* reaction Ru(Me-amd)2(CO)2* → Ru(Me-amd)2(CO)* + CO* on Ru(10-15) precovered with 5.9 CO per nm², 1.69 nm² cell, Me-amd: N,N'-dimethylacetamidinate: harmonic transition-state theory on optB88-vdW//rev-vdW-DF2 (remark: the same calculation in rev-vdW-DF2 missed its lab check on clean surfaces' barriers; the saddle has no imaginary mode on a rigid slab; any barrier to entering the layer is left out; may be too fast, as any rise to the separated fragments isn't counted) log10 of the reactive sticking coefficient at 300 °C, neglecting site blocking by the layer 0.0
* α-cristobalite SiO2(101) with a single-silanol density of 4.9 nm⁻², reaction O-SiH2(NEt2)* + H2O2 → O-SiH2(OOH)* + HNEt2 (co-reactant's ligand exchange; following O-H* + SiH2(NEt2)2 → O-SiH2(NEt2)* + HNEt2; the grafted Si is bonded to one O of the surface), 1.63 nm² supercell: transition-state theory on RPBE//r²SCAN+rVV10 (remark: r2SCAN+rVV10 missed its lab check on barriers; other bonds change too) log10 of the reaction rate per free site (s⁻¹) from the gas phase at 1 Torr and 100 °C -5.6, log10 of the reaction rate per free site (s⁻¹) from the gas phase at 1 Torr and 200 °C -4.1, log10 of the reaction rate per free site (s⁻¹) from the gas phase at 1 Torr and 300 °C -3.1, log10 of the reaction rate per free site (s⁻¹) from the gas phase at 1 Torr and 400 °C -2.4, log10(kf/s⁻¹) at 100 °C starting from the adsorbed pre-reaction complex 2.6, log10(kf/s⁻¹) at 200 °C starting from the adsorbed pre-reaction complex 4.7
* zinc-blende InP (space group F-43m), Be on In's site next to P on In's site, in its lowest form at each charge: r2SCAN meta-GGA relaxation volume for q = +1, EF at the VBM -38.5 Å³, charge-state +1 relaxation volume, Fermi level pinned to the conduction band edge -24.8 Å³, minimum dE_f/dε over defect orientations for biaxial tensile strain in the (001) plane, q = +1, EF at the VBM 147 meV/%, maximum dE_f/dε over defect orientations for biaxial tensile strain in the (001) plane, q = +1, EF at the VBM 153 meV/%, strain sensitivity of the defect formation energy under [110] uniaxial tensile stress, signed minimum over orientations (q = +1, Fermi level at VBM) 69 meV/%, strain coefficient of the formation energy (tension positive) for uniaxial loading along [110] with free lateral relaxation, most positive over orientations, charge +1, Fermi level at EV 80 meV/%
* reaction CH3C(CH2)CH2* → tmm* + H* on Hf/N-terminated HfN(100), tmm: trimethylenemethane: harmonic transition-state theory on rev-vdW-DF2 (remark: this method missed its lab check on barriers) log10(k1/s⁻¹), forward step, T = 200 °C 0.8, log10(k1/s⁻¹), forward step, T = 300 °C 2.9, log10(k1/s⁻¹), forward step, T = 400 °C 4.4, log10 of the reverse reaction rate per site in s⁻¹ at unit coverages and 300 °C 1.0
* zincblende GaP, Pt atom occupying a Ga lattice site, lowest-energy configuration for each charge state: DD-r²SCAN (remark: the spin is unsure; not checked against measurements) lowest principal elastic dipole moment at charge -1 and EF = Ev (positive sign: defect expands the lattice) -10.2 eV, intermediate principal component of the defect elastic dipole in charge state -1, Fermi energy at the valence-band maximum, positive for a defect that expands the host 2.5 eV, largest eigenvalue of the defect force-dipole tensor at charge -1, with the Fermi level at the valence band edge (positive when the defect expands the lattice) 2.5 eV
* oxidation of the Cd–Te bond in the CdTe cluster model Cd(OH)(H2O)2-TeH by Br2 in aqueous solution, 3 additional explicit water molecules, 1 M etchant, stepwise oxidation: LC-ωPBE-D3(BJ)/SMD//B3LYP-D4 (remark: this method missed its lab check; rough, as its top isn't a saddle; the metal has fewer neighbors than in many solids, so may react far more easily than its film; the metal may hold too few waters; ωB97M-V's barriers on metals are below measured ones) Gibbs free energy of activation ΔG‡ at 25 °C for the greatest climb from the reactants or any previously reached minimum 8.7 kJ mol⁻¹, log10 of the reaction rate per bond in 1/s from the Eyring equation at 25 °C with 1 M etchant 11.3
* rhombohedral TiBaO3, Sc atom occupying a Ba lattice site: DD-RSH-CAM (remark: this method missed its lab check on levels) zero-phonon transition energy for hole capture by the q = 0 defect 3.85 eV, Franck–Condon shift for hole capture at charge 0 1.15 eV, avg. phonon energy (h⁺ capture at q = 0) 74 meV, lower-bound estimate of the Huang–Rhys parameter S for hole trapping in charge state 0 15.5, classical nonradiative hole-trapping barrier (defect charge 0 before capture) 1.59 eV, PL band maximum ħω_max for radiative capture of a VBM hole in charge state 0 2.71 eV
* rhombohedral Bi2Se3 (space group R-3m), interstitial Pt: r²SCAN+rVV10 with HSE06 band edges (remark: a lower state may be missing; spin-orbit coupling matters here, and is left out; less sure for a partly filled d or f shell; this method missed its lab check) (2+/0) level relative to the valence band maximum 0.34 eV, (2+/0) level's depth below the conduction band minimum 0.47 eV
* gaseous B(SiMe3)Cl2, name: dichloro(trimethylsilyl)borane: binary-encounter-Bethe (BEB) theory on G0W0 levels//ωB97X-D3(BJ) (remark: not checked against measurements) total electron impact ionisation cross-section at 12 eV 0.515 Å², total electron impact ionisation cross-section at 15 eV 2.79 Å², total electron impact ionisation cross-section at 20 eV 8.19 Å², total electron impact ionisation cross-section at 30 eV 15.5 Å², total electron impact ionisation cross-section at 50 eV 20.9 Å², total electron impact ionisation cross-section at 70 eV 21.7 Å²
* TiB2 (space group P6/mmm, no. 191), Pt diffusing by the vacancy mechanism, substitutional on the Ti site, paired with V_Ti: PBEsol on r²SCAN geometries (remark: not checked against measurements; activation energies built on it missed their lab check) in-plane migration barrier, (001) plane 5.47 eV, upper bound on the barrier to 3D long-range migration, Em 9.03 eV, energy of the highest solute–vacancy exchange transition state above the lowest-energy solute–vacancy pair 2.51 eV
* a-In–Ga–Zn–O with cation ratio In:Ga:Zn = 10:1:1, O atom (bonded to 3 In at 2.06 to 2.10 Å), sample 7, generated by quenching, no defect introduced: LAK on r²SCAN geometries (remark: such values missed their lab check; a learned potential made the glass) ¹⁷O NMR quadrupolar coupling parameter C_Q 4.22 MHz
* phosphorus volume diffusion in crystalline fcc iridium: DFT (PBEsol) (remark: the same calculation in r2SCAN missed its lab check) migration barrier of the P_Ir–V_Ir complex 1.59 eV
* non-crystalline InGaZnO4 carrying 6.9 OH per nm² of surface, surface Ga atom (bonded to 4 O; 4.7 Å below the adsorbate-free surface's top heavy atom) beside the adsorbed product of the step O-H* + O-AlCl2* → (O)2AlCl* + HCl (earlier: AlCl3 monomer binds at O-H and loses Cl as HCl), adsorption density 0.86 nm⁻²: r²SCAN+rVV10 (remark: one small patch, and a learned potential made the glass; the surface is metastable, as it has a lower form; the product may have lower forms) distance from Ga to its nearest bonded O neighbour 1.84 Å, longest Ga–O bond 1.87 Å
* complex formed by RhF6 and SiH3N(CH3)2 in the gas phase before they exchange ligands to produce Rh(N(CH3)2)F5 and SiH3F, total spin 3/2: ωB97M-V//ωB97X-D3(BJ) (remark: not checked against measurements) H − H(separated reactants) at 298 K -270.5 kJ mol⁻¹
* a-GaZnO (Ga:Zn = 5:1), O atom (neighbours Ga at 1.84 Å (which has 4 O), Ga at 2.01 Å (4 O), Zn at 2.05 Å (5 O), Ga at 2.23 Å (5 O); 2.58 Å from the defect) at an O vacancy (charge +2; the missing O was bonded to 3 Ga; nearest metals Ga at 2.1 Å, Ga at 2.6 Å, Ga at 2.7 Å, Ga at 2.9 Å and Ga at 3.8 Å), spectrum broadened by 1 eV, photon energies calibrated using the experimental ZnO peak: r²SCAN with half a core hole (remark: such values missed their lab check; a learned potential made the glass; includes a lasting rearrangement of the glass) O K-edge absorption onset at a cross section of 0.25 Mb 532.17 eV, spectral centroid Ec of the oxygen K-edge absorption in the range 528 to 548 eV 538.98 eV, energy of the 1st of 3 peaks in the oxygen K-edge X-ray absorption spectrum 535.0 eV, O K-edge NEXAFS peak energy (2nd peak out of 3) 537.5 eV, position of the 3rd of 3 oxygen K-edge X-ray absorption peaks 539.3 eV
* the gas-phase protolysis SiH(N(CH3)2)(NH2)2 + NH3 → Si(N(CH3)2)(NH2)3 + H2: transition-state theory with Eckart tunneling on r²SCAN-D4//ωB97X-D3(BJ) (remark: the same calculation in ωB97M-V missed its lab check on rates) common logarithm of the high-pressure limiting rate coefficient in cm³ molecule⁻¹ s⁻¹ at 100 °C -32.3, common logarithm of the high-pressure limiting rate coefficient in cm³ molecule⁻¹ s⁻¹ at 200 °C -28.6, common logarithm of the high-pressure limiting rate coefficient in cm³ molecule⁻¹ s⁻¹ at 300 °C -26.1, common logarithm of the high-pressure limiting rate coefficient in cm³ molecule⁻¹ s⁻¹ at 400 °C -24.3
* m-HfO2, interstitial Rh, charge +2, spin 1/2, about Ci symmetry, nucleus: Hf with 7 O at 2.02 to 2.29 Å, 4.72 Å from the atom with the most spin, mean of 2 alike: PBEsol on HSE06 geometries (remark: hardly checked against measurements for such a metal; the isotropic part lacks core polarization) A_iso(¹⁷⁷Hf) 6.53 MHz, ¹⁷⁷Hf dipolar HFC A_dip (A∥ = A_iso + 2A_dip) 1.75 MHz
* beta-Ga2O3 (space group C2/m), C on O's site next to Si on Ga's site, charge -1, at a 4-fold site of O and a 4-fold site of Ga, Cs symmetry: r2SCAN meta-GGA average Si–O bond length over 3 bonds to the defect Si 1.690 Å, carbon–silicon bond distance in the defect center 1.763 Å, total spin magnetic moment 0 μ_B
* amorphous In-Ga oxide (In:Ga = 1:2), O atom (neighbours Ga at 1.86 Å (which has 4 O), Ga at 1.88 Å (4 O), In at 2.10 Å (6 O); 2.23 Å from the defect) at an O vacancy (charge 0; the missing O was bonded to 3 In and 1 Ga; nearest metals In at 1.7 Å, Ga at 2.1 Å, In at 2.3 Å, In at 2.4 Å and Ga at 3.0 Å), 1 eV broadening, energy scale calibrated to ZnO's measured peak: r²SCAN with half a core hole (remark: such values missed their lab check; a learned potential made the glass) O K-edge absorption onset at a cross section of 0.25 Mb 532.26 eV, spectral centroid Ec of the oxygen K-edge absorption in the range 528 to 548 eV 539.19 eV, energy of the 1st of 3 peaks in the oxygen K-edge X-ray absorption spectrum 535.2 eV, O K-edge NEXAFS peak energy (2nd peak out of 3) 538.8 eV, position of the 3rd of 3 oxygen K-edge X-ray absorption peaks 545.9 eV
* AlN(0001), with three F for every four top Al atoms, surface F atom (bonded to Al, and to Zn of the adsorbate; 0.1 Å below the adsorbate-free surface's top heavy atom) beside intact adsorbed ZnEt2, coverage 1.00 per nm²: PBEsol ΔSCF on r²SCAN+rVV10 geometries (remark: its lab check passed, but had no case like this; the slab has an unscreened polarization field; the slab's own field lowers the top's lines by roughly 0.55 eV against the substrate's; at best metastable, as a reacted form is lower; a bond of the surface opens) BE(F 1s) relative to E_vac of the surface prior to adsorption (single-line experimental calibration) 691.67 eV
* (-111) crystal plane of beta-phase ZrF4, as a surface, reaction Zr* + 4 F* + 2 H(Me2amd)(g) → Zr vacancy + ZrF2(Me2amd)2(g) + 2 HF(g) (Me2amd = N,N'-dimethylacetamidinate) at a top Zr atom (originally bonded to 6 F), 1.80 nm² surface cell: r²SCAN+rVV10 (remark: this method missed its lab check on which materials etch) overall reaction energy per atom removed 3.57 eV
* zinc-blende GaAs (space group F-43m), Au on Ga's site, neutral, 2 unpaired electrons, 1e20 defects/cm³: r²SCAN + T-matrix and Boltzmann transport (remark: this method missed its lab check; leaves out scattering by the defect's spin or reorientation; rough, as its electronic state depends on the k-points; sensitive to a small gap between the defect's levels) relative lowering of the 300 K lattice thermal conductivity 60 %, Δ(1/κ) at room temperature 36 m K/kW
* reaction Al(CH3)2Cl* → Al(CH3)Cl* + CH3* on Al-terminated θ-CuAl2(001) precovered with 2.2 Me-amd per nm², 1.83 nm² cell, Me-amd: N,N'-dimethylacetamidinate: harmonic transition-state theory on rev-vdW-DF2 (remark: this method missed its lab check on clean surfaces' barriers; the layer rearranges into a lower form than its reference; the layer has a lower arrangement that the search missed; the barrier may be too high, as the path starts above the reactants' lowest state; counts from the reactant's rearranged layer; the top may be too high, as its layer is in a higher form than the reactant's; may be too fast, as any rise to the separated fragments isn't counted) log10(k1/s⁻¹), forward step, T = 200 °C 1.7, log10(k1/s⁻¹), forward step, T = 300 °C 3.6, log10(k1/s⁻¹), forward step, T = 400 °C 4.9
* Al-N hydrolysis step in acidic wet etching of AlN (modeled by the AlF2(H2O)-NHAl(OH)2(H2O) cluster) with aqueous H3O⁺, 3 extra explicit H2O, [etchant] = 1 M, hydrolysis pathway: ωB97M-V/C-PCM//B3LYP-D4 (remark: this method missed its lab check; the change with temperature is unreliable; the metal has fewer neighbors than in many solids, so may react far more easily than its film; the metal may hold too few waters; ωB97M-V's barriers on metals are below measured ones; forms with a further bridge, which can be much lower, were left out) log10 of the reaction rate per bond in 1/s from the Eyring equation at 80 °C with 1 M etchant 5.2, log10 of the reaction rate per bond in 1/s from the Eyring equation at 160 °C with 1 M etchant 6.8
* amorphous In-Ga-Zn oxide (In:Ga:Zn = 3:2:1), In atom (neighbours O at 2.12, 2.12, 2.19, 2.22, 2.24 and 2.49 Å; nearest metal Ga at 3.13 Å), defect-free, quenched sample 3: HSE06 ΔSCF on r²SCAN geometries (remark: not checked against measurements; a learned potential made the glass) ΔEB(In 3d) with respect to the pristine-film In average 0.26 eV
* the reaction SiH4* → SiH3* + H* on Si-terminated CoSi2(111) precovered with 3.4 (EtCp) per nm², 1.49 nm² cell: RPBE//rev-vdW-DF2 (remark: the layer has a lower arrangement that the search missed; the barrier may be too high, as the path starts above the reactants' lowest state; DFT didn't follow the whole path) Ea,app (from the gas-phase reactant) 1.09 eV
* AlTa2C (space group P63/mmc, no. 194), bound F–vacancy pair, with the vacancy on the Ta site,: r²SCAN+rVV10 on rescaled r²SCAN geometries (remark: not checked against measurements) log₁₀(N_vac/N_host) for a trapped F fraction of 0.5 at T = 100 °C -12.4, log₁₀(N_vac/N_host) for a trapped F fraction of 0.5 at T = 400 °C -7.0, log₁₀(N_vac/N_host) for a trapped F fraction of 0.5 at T = 800 °C -4.6
* amorphous MgSiO3, reaction Mg-O + NH3 → Mg-NH2 + H-O of one molecule with one Mg-O bond, at one 1.96 Å bond picked as typical, with the attacked Mg bonded to 4 O, and the leaving O to 1 Si and 3 Mg at angles of 90°, 95° and 156° to the bond: r²SCAN+rVV10 (remark: this method missed its lab check on reaction energies; a learned potential made the glass; other bonds change too; the search is unsure in glasses with a metal; the attacked bond doesn't fully break) Gibbs free energy of reaction at 25 °C with each gas at 1 bar 1.87 eV, Gibbs free energy of reaction at 400 °C with each gas at 1 bar 2.52 eV, Gibbs free energy of reaction at 900 °C with each gas at 1 bar 3.35 eV
* monoclinic ZrO2 (space group P21/c), La on Zr's site next to Ta on Zr's site, charge -1, spin 1/2, about C1 symmetry, nucleus: Ta with 7 O at 1.99 to 2.25 Å, part of the defect and with the most spin: HSE06 hybrid DFT ∫(ρ↑ − ρ↓) dV over the atom's Voronoi cell 0.644 electrons, l = 0 projected spin population in the atom's PAW sphere 0.077 electrons, p-orbital spin population in the atom's PAW sphere 0.001 electrons, atomic d spin population ρd (PAW sphere) 0.638 electrons, f-projected spin magnetization within the atom's PAW sphere 0.001 electrons
* hafnon (HfSiO4), Pt atom occupying a Hf lattice site: HSE06 hybrid DFT (remark: a further charge may be stable) lowest stable defect charge state -4 e
* rhombohedral InGaZnO4 (R3m) with Ce substituting for 11.1% of the Zn (1.4×10²¹ dopants per cm³), Ga and Zn on separate crystal planes, periodically arranged neutral dopants, cell fixed to the undoped r2SCAN one, spin-orbit interaction omitted: r2SCAN meta-GGA (remark: not checked against measurements) rms electron–defect scattering matrix element of the dopant multiplied by supercell volume Ω, for q = 0.73 Å⁻¹ at 1.51 eV from the conduction band edge 6 eV Å³
* Ta(CH3O)4N* dissociation into Ta(CH3O)4* and N* on the N-terminated ε-TaN(10-11) surface: r²SCAN+rVV10//rev-vdW-DF2 (remark: the same calculation in rev-vdW-DF2 missed its lab check; the saddle has no imaginary mode on a rigid slab; the barrier may be too low, as DFT didn't follow the whole path) energy barrier for the surface reaction from the adsorbed initial state 0.79 eV